Computed values

DD-r2SCAN predicts that the S_O–Va_O center in monoclinic Ga₂O₃ (ground-state configuration in each charge state) (remark: its two charges lie on unlike sites or axes; not checked against measurements) has a transition level above valence band (+2/0) of 3.69 eV, a pressure coefficient of the transition level's height above the valence band (+2/0) of -27 meV/GPa and a pressure coefficient of the transition level's depth below the conduction band (+2/0) of 71 meV/GPa. PBEsol ΔSCF on HSE06 geometries predicts that an As atom (bonded to 1 Al at 2.41 Å, 2 Ga at 2.51 to 2.52 Å and 1 As at 2.51 Å; 2.5 Å from the defect's centre; 1.1 Å into the GaAs from the interface) at an As dangling bond (backed by two Ga) (charge +1; 0.8 Å into the GaAs from the interface) in a stack of overlayer of Al₂O₃ on (001)-oriented GaAs terminated by arsenic atoms (remark: atoms' shifts narrowly missed their lab check; one small model of the interface) has a core-level As 3d binding-energy shift (relative to the mean line inside the GaAs without the defect) of 0.58 eV, an initial-state part of the As 3d shift (relative to the mean line inside the GaAs without the defect) of 0.53 eV and a final-state (screening) part of the As 3d shift (relative to the mean line inside the GaAs without the defect) of 0.05 eV. PBEsol on rescaled r2SCAN geometries gives one nitrogen atom introduced into the amorphous Ta₇₅Si₂₅ structure (averaged over structural models, ZPE neglected) (remark: not checked against measurements; the glass itself settled at a site, which makes this unsure; a most stable site has a host atom moved to another place, and a lower one may have been missed; for H in metallic glasses such barriers are mostly above the measured ones; a learned potential made the glass) an activation energy of diffusion of 2.57 eV. binary-encounter-Bethe (BEB) theory on G0W0 levels//ωB97X-D3(BJ) predicts that gaseous CoMe(CO)4 (name: tetracarbonyl(methyl)cobalt) (remark: not checked against measurements) has a peak total electron-impact ionization cross section of 18.8 Å² and an electron energy at the peak of the ionization cross section of 96 eV. PBEsol on r2SCAN+rVV10 geometries predicts that Y in place of Ti at the head-to-tail 90° domain wall on (101) in tetragonal PbTiO3 (charge -1, defect at (0.5, 0.5, 0.5) of the non-polar parent's cell, one defect per 89 Å² of wall) (remark: not checked against measurements; the periodic cell distorts the wall's potential step; uncorrected for its images' field, which can attract the wall; a lower bound) has a highest overall climb for the wall to pass the defect (easier direction) of 0.163 eV and a highest overall climb for the wall to pass the defect (harder direction) of 0.164 eV. HSE06 gives W on Si's site in ZrSiO4 [I41/amd] an emission width at 300 K (hole capture at charge +1) of 0.79 eV. DD-r2SCAN gives Si on Ga's site next to Si on Ga's site in zinc-blende GaP [F-43m] (in its lowest form at each charge) (remark: the pair may not be bound; not checked against measurements) a relaxation volume (charge +2, Fermi level at the valence band top) of -4.7 Å³, a relaxation volume (charge +2, Fermi level at the conduction band bottom) of -10.4 Å³, a slope of the formation energy with tensile biaxial strain in the (001) plane (charge +2, Fermi level at the valence band top, minimum over orientations) of 28 meV/%, a slope of the formation energy with tensile biaxial strain in the (001) plane (charge +2, Fermi level at the valence band top, maximum over orientations) of 35 meV/%, a slope of the formation energy with tensile strain under uniaxial stress along [110] (charge +2, Fermi level at the valence band top, minimum over orientations) of 14 meV/% and a slope of the formation energy with tensile strain under uniaxial stress along [110] (charge +2, Fermi level at the valence band top, maximum over orientations) of 18 meV/%. HSE06 at r2SCAN's lattice predicts that C on Si's site next to interstitial H in 3C-SiC [F-43m] (3C polytype, charge +1, C3v symmetry, local vibrational mode: the 3rd highest of 4, mostly of atoms other than the defect's H and C, in a phonon gap) (remark: its lab check passed, but had no case like this) has a harmonic wavenumber (90-site cell, one k-point) of 675 cm-1. ωB97M-V/SMD//B3LYP-D4 predicts that the aqueous cleavage of the Si-H bond of Si(OSiH3)2(SiH3)-H (a cluster model of silicon's native oxide) by water (helped by NH3) (3 further explicit waters, etchant at 1 mol/L, associative path) (remark: this method missed its lab check) has an electronic energy of the reactant complex relative to the separated reactants of -30.8 kJ/mol, an electronic energy of the first transition state relative to the separated reactants (Si-O forms and H transfer) of -17.0 kJ/mol, an electronic energy of the intermediate relative to the separated reactants (adduct) of -49.9 kJ/mol, an electronic energy of the second transition state relative to the separated reactants (Si-H breaks and H transfer) of 4.8 kJ/mol and an electronic energy of the product complex relative to the separated reactants of -117.9 kJ/mol. RPBE + harmonic transition-state theory on rescaled rev-vdW-DF2 geometries and vibrations gives H outdiffusion at Rh(211) (stepped surface) (θ_H = 1.4 atoms/nm², lowest minimum 2.15–4.3 Å deep → lowest subsurface minimum ≤ 2.15 Å deep, tunneling excluded) (remark: the same calculation in rev-vdW-DF2 missed its lab check) a log10 of the rate constant in s⁻¹ (200 °C) of 7.6, a log10 of the rate constant in s⁻¹ (300 °C) of 8.5 and a log10 of the rate constant in s⁻¹ (400 °C) of 9.1. transition-state theory on PBEsol predicts that a single Cu adatom at a close-packed step of Nb(110) (remark: the same calculation in r2SCAN+rVV10 missed its lab check on barriers) has a rate per path of hopping on the terrace (25 °C) of 1.2e+07 s⁻¹, a rate per path of hopping on the terrace (100 °C) of 1.2e+08 s⁻¹, a rate per path of hopping on the terrace (250 °C) of 1.7e+09 s⁻¹ and a rate per path of hopping on the terrace (400 °C) of 7.5e+09 s⁻¹. DD-r2SCAN predicts that the C_O–Kᵢ center in quartz (SiO₂) [P3₂21] (ground-state configuration in each charge state) (remark: the supercell may bias an open shell's anisotropy; depends on the cell's size; not checked against measurements) has a slope of the formation energy with tensile biaxial strain in the (001) plane (charge +1, Fermi level at the valence band top) of -192 meV/%, a slope of the formation energy with tensile strain under uniaxial stress along [100] (charge +1, Fermi level at the valence band top, minimum over orientations) of -125 meV/% and a slope of the formation energy with tensile strain under uniaxial stress along [100] (charge +1, Fermi level at the valence band top, maximum over orientations) of -57 meV/%. r2SCAN+rVV10 predicts that t-PbZr₀.₅Ti₀.₅O₃(001) (space group P4mm) between Rh-terminated RhAl(001) electrodes in short circuit (17 cation planes thick, ending in PbO, ordered alloy, CsCl-type RhAl strained to fit the film, abrupt single-domain model) (remark: not checked against measurements) has a mean out-of-plane polar cation-anion offset in the bulk of 0.42 Å. HSE06 ΔSCF on r2SCAN+rVV10 geometries gives a C atom (bonded to H and 2 C) of intact adsorbed acetylacetone (enol) on bare, unpassivated (101) surface of the anatase polymorph of TiO₂ (coverage 0.86 × 10¹⁴ cm⁻²) (remark: not checked against measurements) a core-level C 1s binding-energy shift (relative to C bonded to H and 2 C in gaseous Hacac) of 0.36 eV. RPBE on r2SCAN geometries gives Li dissolved in hexagonal MoP [P-6m2] (rich limits from the elemental reference phases or the onset of spontaneous vacancy formation, neglecting secondary compound phases) (remark: the same calculation in r2SCAN missed its lab check; this route is in doubt) an equilibrium activation energy of diffusion by Mo vacancies, from its most stable site (Mo-rich) of 5.68 eV and an equilibrium activation energy of diffusion by Mo vacancies, from its most stable site (P-rich) of 4.42 eV. ωB97M-V//r2SCAN+rVV10 gives InMe3 adsorbed on bare amorphous Al2O3 (coverage 0.90 per nm², reacted: split into InC2H6 (on O) and CH3 (on Al), 1 In-C bond opened) (remark: not checked against measurements; one small patch, and a learned potential made the glass; other products may be lower) a reactive adsorption energy from the gas (negative if exothermic) of -2.31 eV. RPBE//rev-vdW-DF2 predicts that the reaction NH3* → NH2* + H* on Ru(10-15) precovered with 1.2 dmpd per nm² (1.69 nm² cell, dmpd: 2,4-dimethylpentadienyl) (remark: the clean surface's cell may differ in width) has an energy of the transition state less that on the clean surface, both relative to the gas of 0.31 eV. optB86b-vdW on r2SCAN geometries predicts that Mn migration by the vacancy mechanism in Mo3Si [Pm-3n] (on Mo's site, paired with a vacancy of Mo) (remark: the same calculation in r2SCAN missed its lab check; an upper bound) has an activation energy of diffusion at a fixed vacancy concentration of 2.20 eV. HSE06 on r2SCAN geometries predicts that an O atom (bonded to 2 In, 1 Ga and 1 Zn; to 1 In, 1 Ga and 1 Zn without the defect; 2.43 Å from the defect) at interstitial H (charge -1; as H on metal; nearest metals In at 1.9 Å, In at 1.9 Å, Zn at 2.3 Å, In at 2.7 Å and Ga at 3.3 Å) in amorphous In-Ga-Zn oxide (In:Ga:Zn = 3:2:1) (remark: such values missed their lab check; a learned potential made the glass; usually not the lowest form at this charge) has a quadrupole coupling C_Q of ¹⁷O of -2.54 MHz. r²SCAN predicts that Ti on W's site in 2H-WSe2 [P63/mmc] (net spin 0 μB at charge 0 and 1 μB at charge -1) (remark: the spin is unsure; this method missed its lab check) has a transition level above valence band (0/-1) of 0.12 eV and a transition level below conduction band (0/-1) of 0.96 eV. TASK on r2SCAN geometries predicts that P-4m2 Si₃Ge with 3.8×10²⁰ In atoms/cm³ occupying 3.12% of the Ge positions (ordered alloy, neutral dopants in a periodic supercell, undoped r2SCAN lattice parameters, without SOC) (remark: not checked against measurements) has a computed band gap of the undoped host of 0.757 eV. r²SCAN predicts that one impact of a neutral 25 eV Ar atom on AlN(0001) with a 75:25 NH₂/NH₃ termination of the top Al atoms (incident along the normal, on a line that passes 0.88 Å from H 0.5 Å above the top and 0.77 Å from H 0.3 Å above the top, slab at 0 K, at the moment of the greatest force on the projectile) (remark: not checked against measurements; one trajectory, not a mean) has a potential energy (relative to the slab at rest and the projectile far away) of 9.20 eV. RPBE predicts that a regular Al-O bond near the interface of amorphous Al2O3 on SnO(001) (0.4 Å into the amorphous Al2O3 from interface 1, total charge 0, reaction: Al-O + HF → Al-F + H-O) (remark: one path at one site in one model; the bonds that change differ from those named; an end point may not be fully relaxed; may include a change elsewhere in the stack; not checked against measurements) has an energy of the final state relative to the neutral site alone and HF in the gas of 0.50 eV. r²SCAN gives O migration by the interstitial mechanism in NbN [P-6m2] (at the highest saddle for diffusion in three dimensions, O next to 1 N and 2 Nb) a shortest O-N distance of 1.67 Å, a shortest O-Nb distance of 1.95 Å, a distance of O from the nearest ideal N site of 1.11 Å and a length of O's hop of 1.80 Å.